Calculated properties

GFN1-xTB (tight binding) run on GaN, uniaxial strain ∥ [1-100]: +1.2% finished: energy difference ΔE with respect to the unstrained lattice = 0.850 meV/atom, axial stress under uniaxial loading (tensile positive) = 1.746 GPa
r²SCAN+D3(BJ)-ATM run on C4HfSiTi2 (space group P3m1), under biaxial strain of +1.6% in the (0001) plane, other dimensions fixed finished: energy difference ΔE with respect to the unstrained lattice = 8.213 meV/atom, mean in-plane stress σ∥ (positive = tensile) = 6.163 GPa
rev-vdW-DF2 run on InGaSSe (space group Cm), -2.25% biaxial strain in the (001) plane, other dimensions held finished: energy difference ΔE with respect to the unstrained lattice = 10.98 meV/atom, mean in-plane stress σ∥ (positive = tensile) = -3.242 GPa
r2SCAN meta-GGA run on rock-salt CsF (space group Fm-3m), uniaxial strain ∥ [001]: -0.8% finished: energy difference ΔE with respect to the unstrained lattice = 0.380 meV/atom, axial stress under uniaxial loading (tensile positive) = -0.400 GPa
SCAN run on Pb2S3Sn (space group Immm), under biaxial strain of +1.5% in the (010) plane finished: energy difference ΔE with respect to the unstrained lattice = 5.482 meV/atom, mean in-plane stress σ∥ (positive = tensile) = 2.186 GPa
DFT-LDA run on CdS (space group R3m), +2.25% biaxial strain in the (0001) plane, other dimensions held finished: energy difference ΔE with respect to the unstrained lattice = 11.22 meV/atom, mean in-plane stress σ∥ (positive = tensile) = 3.171 GPa
MACE-MPA-0 (machine-learned potential) run on dhcp Pd, +1.6% strain along [11-20], no Poisson relaxation finished: energy difference ΔE with respect to the unstrained lattice = 2.379 meV/atom, axial stress under uniaxial loading (tensile positive) = 2.952 GPa
rev-vdW-DF2 run on rock-salt PbSe (space group Fm-3m), under biaxial strain of +1% in the (110) plane finished: energy difference ΔE with respect to the unstrained lattice = 1.605 meV/atom, mean in-plane stress σ∥ (positive = tensile) = 0.912 GPa
r2SCAN meta-GGA run on InGaAl2N4 (space group I-4), -1.5% biaxial strain in the (001) plane finished: energy difference ΔE with respect to the unstrained lattice = 4.426 meV/atom, mean in-plane stress σ∥ (positive = tensile) = -3.942 GPa
rev-vdW-DF2 run on Pb2SeSn2Te3 (space group R3m), under biaxial strain of +1% in the (0001) plane, other dimensions fixed finished: energy difference ΔE with respect to the unstrained lattice = 1.924 meV/atom, mean in-plane stress σ∥ (positive = tensile) = 0.963 GPa
DFT-LDA run on BeS4Zn3 (space group P-43m), +1.6% strain along [001], no Poisson relaxation finished: energy difference ΔE with respect to the unstrained lattice = 1.756 meV/atom, axial stress under uniaxial loading (tensile positive) = 2.004 GPa
DFT (PBEsol) run on AlIn5P4Sb2 (space group P3m1), +1.5% strain along [1-100], no Poisson relaxation finished: energy difference ΔE with respect to the unstrained lattice = 1.852 meV/atom, axial stress under uniaxial loading (tensile positive) = 1.423 GPa